{"formula": "monoclinic ZrO2", "case": "Ge–N defect pair (Ge_Zr–N_O), charge 0, spin 1/2, on the O site with 3 Zr at a mean 2.09 Å, about C1 symmetry, nucleus: O with 3 Zr at 2.03 to 2.17 Å, 3.01 Å from the atom with the most spin", "xc": "hybrid DFT (HSE06)", "remark": "this charge is never the stable one", "net p-electron spin within the atom's projector augmented-wave sphere [electrons]": 0.015}
{"formula": "wurtzite GaN", "case": "P–Be defect pair (P_N–Be_i), charge +1, spin 1/2, about Cs symmetry, nucleus: Be with 2 N at 1.73 Å, 1 P at 2.09 Å and 5 Ga at 2.23 to 2.42 Å, part of the defect and with the most spin", "xc": "hybrid DFT (HSE06)", "remark": "this charge is never the stable one", "net p-electron spin within the atom's projector augmented-wave sphere [electrons]": 0.122}
{"formula": "α-Al2O3", "case": "Ta at an interstitial site, charge -1, spin 1, about C1 symmetry, nucleus: O with 4 Al at 1.83 to 1.98 Å, 3.28 Å from the atom with the most spin", "xc": "hybrid DFT (HSE06)", "remark": "this charge is never the stable one; the ground state is unsure", "net p-electron spin within the atom's projector augmented-wave sphere [electrons]": 0.011}
{"formula": "w-AlN", "case": "Li-on-Al substitution, charge +1, spin 3/2, about C3v symmetry, nucleus: N with 3 Al at 1.89 to 1.92 Å and 1 Li at 2.09 Å, with the most spin, mean of 3 alike", "xc": "hybrid DFT (HSE06)", "net p-electron spin within the atom's projector augmented-wave sphere [electrons]": 0.479}
{"formula": "monoclinic Ga2O3", "case": "Hf–O defect pair (Hf_Ga–O_i), charge 0, spin 1/2, on the Ga site with 6 O at a mean 2.00 Å, about C1 symmetry, nucleus: O with 3 Ga at 1.81 to 1.96 Å, 4.41 Å from the atom with the most spin", "xc": "hybrid DFT (HSE06)", "remark": "this charge is never the stable one", "net p-electron spin within the atom's projector augmented-wave sphere [electrons]": 0.020}
{"formula": "α-quartz GeO2", "sg": "P3121", "case": "interstitial H next to interstitial H, charge +1, spin 1/2, about C1 symmetry, nucleus: O with 2 Ge at 1.73 to 1.74 Å, 1.74 Å from the atom with the most spin", "xc": "hybrid DFT (HSE06)", "remark": "this charge is never the stable one", "net p-electron spin within the atom's projector augmented-wave sphere [electrons]": 0.031}
{"formula": "low quartz (SiO2)", "case": "Mg–S defect pair (Mg_Si–S_O), charge -1, spin 1/2, about C1 symmetry, nucleus: O with 1 Si at 1.57 Å and 1 Mg at 1.89 Å, 2.67 Å from the atom with the most spin", "xc": "hybrid DFT (HSE06)", "net p-electron spin within the atom's projector augmented-wave sphere [electrons]": 0.097}
{"formula": "m-HfO2", "case": "vanadium-on-Hf substitution, charge +2, spin 1/2, about C1 symmetry, nucleus: O with 3 Hf at 2.05 to 2.14 Å, 2.55 Å from the atom with the most spin", "xc": "hybrid DFT (HSE06)", "remark": "a lower, rearranged state exists", "net p-electron spin within the atom's projector augmented-wave sphere [electrons]": 0.099}
{"formula": "antiferrodistortive SrTiO3", "case": "Cr-on-Ti substitution, charge 0, spin 1, about C1 symmetry, nucleus: O with 1 Cr at 1.80 Å, 1 Ti at 2.14 Å and 4 Sr at 2.71 to 2.80 Å, 1.8 Å from the atom with the most spin", "xc": "hybrid DFT (HSE06)", "remark": "some of the distortion may be the host's own", "net p-electron spin within the atom's projector augmented-wave sphere [electrons]": -0.024}
{"formula": "beta-Si3N4", "case": "Rh at an interstitial site, charge 0, spin 1/2, about C1 symmetry, nucleus: N with 3 Si at 1.75 Å, 2.58 Å from the atom with the most spin", "xc": "hybrid DFT (HSE06)", "net p-electron spin within the atom's projector augmented-wave sphere [electrons]": 0.015}
{"formula": "anatase TiO2", "sg": "I41/amd", "case": "Co on Ti's site, charge 0, spin 1/2, about C2v symmetry, nucleus: O with 1 Co at 1.88 Å and 2 Ti at 1.94 to 2.00 Å, 1.88 Å from the atom with the most spin, mean of 2 alike", "xc": "hybrid DFT (HSE06)", "remark": "a lower, rearranged state exists", "net p-electron spin within the atom's projector augmented-wave sphere [electrons]": 0.006}
{"formula": "wurtzite ZnO", "case": "Cu–S defect pair (Cu_Zn–S_O), charge +2, spin 1/2, about C1 symmetry, nucleus: O with 1 Cu at 1.82 Å and 3 Zn at 1.97 to 2.03 Å, 1.82 Å from the atom with the most spin, mean of 2 alike", "xc": "hybrid DFT (HSE06)", "net p-electron spin within the atom's projector augmented-wave sphere [electrons]": 0.069}